MoZrN2 [P4/nmm, no. 129]; PBEsol; volume per atom: 10.8 A^3/atom